Computed values

formula; symmetry; system; functional; remark; work function [eV]; experiment
CoFe; -; (11-20) slab, ~9 Å thick, outermost Fe replaced by Mo; r2SCAN+rVV10; doubtful; 4.28; -
Ge2Si; I4/mmm, No. 139; two-dimensional (2D) nanosheet, 1L; DFT-LDA; -; 4.51; -
niobium monoxide (NbO); Pm-3m, No. 221; (110) surface plane, t_film = 6.9 Å; r2SCAN meta-GGA; -; 2.99; -
Cu3Ni; Pm-3m, No. 221; (111) surface plane, t_film = 6.1 Å; DFT (PBEsol); -; 5.06; -
HfZrCN; Pmn21; (100) surface, 4.8 Å film; r2SCAN+D3(BJ); -; 3.44; -
SrCu2Sb2; P4/nmm, No. 129; (100) surface plane, t_film = 9.2 Å; DFT (PBE); -; 4.02; -
WGeSi; I4mm, No. 107; (110) surface plane, t_film = 6.9 Å; DFT (PBE); -; 4.30; -
ordered NiGe0.5Si0.5; Pmm2, No. 25; (110) surface plane, t_film = 4.6 Å; DFT-LDA; -; 4.88; -
AuPt; -; (110) slab, roughly 8 angstroms thick; DFT (PBEsol); -; 5.60; -
RhPb2; I4/mcm; (101) surface, 8.8 Å film; RPBE; -; 3.62; -
silicon carbide (SiC); Ama2, No. 40; (100) surface plane, t_film = 4.3 Å; optB86b-vdW; -; 4.96; SiC (hexagonal, P63mc): work function = 4.4 eV (300 K)
copper(II) selenide (CuSe); F-43m, No. 216; (110) surface plane, t_film = 3.8 Å; PBE+D3; -; 5.61; -
Ti3In; -; (0001) slab, ~7 Å thick, outermost In replaced by Sn; DFT (PBE); -; 4.21; -
AgCuNiSn; F-43m, No. 216; (110) surface plane, t_film = 8.9 Å; DFT-LDA; -; 4.55; -
PtNiSi2; Pmc21; (010) surface, 5.8 Å film; DFT (PBEsol); -; 4.80; -
Cu4OSe; P-43m, No. 215; (110) surface plane, t_film = 9.9 Å; PBEsol+D3; -; 4.91; -